Simulation summary

## Si(100) 2×1 with each dimer OH-capped on one atom and H-capped on the other, the OH-capped atoms all on the same side of the row, etch step (*Si)2(*SiH)Si(OH) + H2O(g) → (*Si)(*SiH)Si(OH)2 + *SiH (H2O breaking the Si-Si back bond), cell area 1.18 nm²
rev-vdW-DF2//r2SCAN+rVV10 results
remark: r2SCAN+rVV10 missed its lab check on barriers
activation energy Ea, referenced to the adsorbed state: 1.59 eV
energy of the TS referenced to the separated reactants: 0.94 eV
transition-state energy relative to the final state, ETS − EFS: 1.44 eV

## amorphous mixed oxide of indium, gallium and zinc in the atomic proportions 1:1:4, O atom (bonded to 4 Zn; 3.51 Å from the defect) at interstitial H (charge -1; as H on metal; nearest metals Zn at 1.7 Å, Zn at 1.7 Å, In at 2.8 Å, Ga at 3.0 Å and Zn at 3.4 Å)
HSE06 on r2SCAN geometries results
remark: such values missed their lab check; a learned potential made the glass; usually not the lowest form at this charge; the sign means little, as η is near 1
C_Q (e²qQ/h) of ¹⁷O: 1.29 MHz

## cleavage of the WHF₂–H bond in gas-phase WH₂F₂
ωB97M-V//ωB97X-D3(BJ) results
remark: not checked against measurements; a ground state's spin is unsure
bond dissociation energy D_0: 3.01 eV

## bare Cu(111), pentakis(dimethylamido)tantalum adsorbed on a full inhibitor layer of acetylacetone (enol) (bound by Hacac → C5H7O2* + ½ H2; 2.7 per nm²), less one molecule per cell,, 1.48 nm² cell
transition-state theory on r2SCAN+rVV10 results
remark: not checked against measurements; with estimated vibrations
Arrhenius desorption activation energy of the intact molecule at 250 °C: 0.93 eV
base-10 logarithm of the Arrhenius A factor for non-dissociative desorption in s⁻¹ at 250 °C: 19.6
log10 of the rate constant for non-dissociative desorption in s⁻¹ at 150 °C: 8.5
log10 of the rate constant for non-dissociative desorption in s⁻¹ at 250 °C: 10.6
log10 of the rate constant for non-dissociative desorption in s⁻¹ at 350 °C: 12.1

## removal of NH₂ from gaseous V(NH₂)₃ to leave V(NH₂)₂
B2GP-PLYP-D3(BJ)//ωB97X-D3(BJ) results
remark: not checked against measurements
bond dissociation energy D_0: 3.41 eV

## gas-phase dissociative attachment (e + HfCl(NH₃) → NH₃ + HfCl⁻)
ωB97M-V//ωB97X-D3(BJ) results
remark: not checked against measurements
0 K thermochemical limit for the reaction: 0.74 eV

## clean monoclinic HfO₂(1̄11) surface, surface Hf atom (bonded to 6 O, and to F of the adsorbate; 0.8 Å below the adsorbate-free surface's top heavy atom) beside reacted ClF3 (split into ClF (on O) and 2 × F (on Hf)), areal coverage of 0.76 per square nanometer
r2SCAN ΔSCF on r2SCAN+rVV10 geometries results
remark: its lab check passed, but had no case like this; other products may be lower; less sure for a transition metal in a compound
Hf 4f7/2 core-level shift with respect to the substrate line: -0.05 eV
Hf 4f7/2 BE shift from the substrate line (initial-state part only): -0.22 eV
final-state term of ΔEB(Hf 4f7/2) relative to the substrate peak: 0.17 eV

## splitting of chemisorbed CHCHC into adsorbed CHCC and a hydrogen adatom on Al-terminated Al₃Ta(110)
RPBE//rev-vdW-DF2 results
remark: not checked against measurements
reaction energy with each species adsorbed separately: 0.37 eV

## Si–O bond-breaking reaction of the SiO₂ model cluster Si(OH)₂F-OSi(OH)₃ with HF and AcOH in water, 3 additional explicit water molecules, 1 M preassociated etchant, associative pathway
ωB97M-V/SMD//B3LYP-D4 results
remark: this method missed its lab check
Gibbs free energy of the reactant complex relative to the separated reactants at 25 °C: 12.0 kJ/mol
Gibbs free energy change at 25 °C from the separated reactants to transition state 1 (Si-F bond-forming step): 28.1 kJ/mol
ΔG of the first intermediate (adduct) vs. separated reactants at 25 °C: 13.0 kJ/mol
Gibbs free energy of TS2 (2 H transfers) relative to the separated reactants at 25 °C: 34.0 kJ/mol
ΔG(separated reactants → adduct Int2) at 25 °C: 29.1 kJ/mol
Gibbs free energy change from the isolated reactants to transition state 3 (silicon–oxygen bond scission) at 25 °C: 32.6 kJ/mol

## gas-phase dissociative electron attachment e⁻ + MgEt(NH2) → MgEt⁻ + NH2
B2GP-PLYP-D3(BJ)//ωB97X-D3(BJ) results
remark: not checked against measurements
0 K thermochemical limit for the reaction: 2.75 eV

## the gas-phase ion-pair formation e⁻ + Ta(SH)3 → Ta(SH)2⁺ (rearranged) + SH⁻ + e⁻
r2SCAN-D4//ωB97X-D3(BJ) results
remark: not checked against measurements; a ground state's spin is unsure; the neutral has a lower form
0 K thermochemical limit for the reaction: 7.77 eV

## Cu₂O(100) with a bridging OH density of 5.6 nm⁻², as a model of the native oxide on Cu, reaction O-H* + WCl5 → O-WCl4* + HCl, supercell area of 1.43 nm²
HSE06-D3(BJ)//r2SCAN+rVV10 results
remark: r2SCAN+rVV10 missed its lab check on barriers
transition-state energy referenced to the reactants at infinite separation: -1.45 eV

## K–Hg pair (neutral atoms, isolated), minimum-energy electronic state among those found
scalar-relativistic r2SCAN results
HOMO energy at 0.3 Å: -4.67 eV
HOMO energy at 0.35 Å: -3.21 eV
HOMO energy at 0.4 Å: -3.96 eV
HOMO energy at 0.45 Å: -1.88 eV
HOMO energy at 0.5 Å: -2.26 eV
HOMO energy at 0.6 Å: -3.61 eV

## Zn_4 cluster adsorbed on Ru(0001), not reacted with the substrate
r2SCAN+rVV10 results
remark: this method missed its lab check; a larger cell may hold a lower, longer shape; the program warned about an electronic state
energy of the heaped or upright form less the flat-lying form: 1.06 eV

## CF3COOH adsorbed on diamond(100)-(2×1), with one H on each dimer atom, coverage 0.99 per nm², intact
rev-vdW-DF2//r2SCAN+rVV10 results
remark: not checked against measurements
adsorption energy, defined as E(adsorbate/surface) − E(surface) − E(free adsorbate): -0.26 eV

## restructured a-SiO₂ with F after adsorption of 2.8 HF molecules per nm², cell area 1.45 nm²
r2SCAN+rVV10 results
remark: a rebuilt layer, which a real surface needn't reach; one patch of a glass that a learned potential made
⟨q_Bader⟩ before modification, surface Si sites taking up 1 added F: 3.37 e
mean Bader charge of surface Si bonded to 1 added F, after modification: 3.38 e
mean Si–O back-bond length before modification, for back bonds that stay intact, surface Si bonded to 1 of the added F: 1.613 Å
⟨d(Si–O)⟩ of the intact back bonds after modification for surface Si bonded to 1 of the added F atoms: 1.601 Å